AgAuCu3 (space group C2/c); BEEF-vdW; average volume per atom 15 Å^3/atom
SbP3S2Se4 (space group Cm); LDA (remark: doubtful: the cell and its end members may not have kept one structure); excess enthalpy over a mechanical mixture of C2/m P2SSe2 and C2/m Sb2SSe2 6.073 meV/atom
CuAlSe2 (space group P42/m), +0.75% biaxial strain in the (001) plane; SOGGA; calculated smallest direct gap 2.568 eV; vs measured: unstrained CuAlSe2 (I-42d): band gap = 2.72 eV (298 K, direct)
N2Ti3 (space group R3m), on the lattice of Hf3N2; r²SCAN; calculated E_gap 0.0 eV
CdHg4SeTe4 (space group R3m), +2.4% shear strain between [11-20] and [0001]; r2SCAN+rVV10; calculated E_gap 0.0 eV
As4Ga3In2Sb (space group Cm), on the lattice of In2Al3As4Sb; HSE; calculated E_gap 0.6 eV
thorium nitride chloride (ThNCl) (space group R-3m); GGA-PBEsol; average volume per atom 23 Å^3/atom
ordered Zr0.5Ti0.5Ir3 (space group P4/mmm); HSE; calculated E_gap 0.0 eV
Al2N4ScY (space group P2/m); AK13; average electron effective mass 0.45 m_e
In3Ga3Sb2P4 (space group Cm), +1.6% biaxial strain in the (001) plane, other dimensions held; r²SCAN; ΔE vs. the undeformed cell 5.968 meV/atom; mean in-plane normal stress in the tension-positive convention 2.253 GPa
IrW7 (space group C2/m); SCAN+rVV10 (remark: doubtful: it includes the strain energy of another functional's geometry); formation energy per atom 0.1 eV/atom
CF2Sc2 (space group R-3m), +1.5% biaxial strain in the (0001) plane; PET-MAD-S 1.6+D3(BJ) (machine-learned potential); min. optical phonon freq. at Γ (imag. as negative) 171.1 1/cm
HfZr3B4 (space group Cm); PET-OMAD-S (machine-learned potential); average volume per atom 13 Å^3/atom
TiMnRhPb (space group F-43m); HSEsol; isotropic shear modulus μ (Hill approximation) 105.2 GPa; Young's modulus (Voigt–Reuss–Hill average) 269.1 GPa; single-crystal elastic constant C11 322.8 GPa; single-crystal elastic constant C12 143.1 GPa; single-crystal elastic constant C44 116.9 GPa; Poisson's ratio from the Hill-averaged bulk and shear moduli 0.279
Sc4Te3 (space group R-3m), on the lattice of Sc4Se3; rVV10; calculated E_gap 0.0 eV
BaP2S8Ti (space group P-3), +4.5% biaxial strain in the (0001) plane; HSE; calculated E_gap 1.5 eV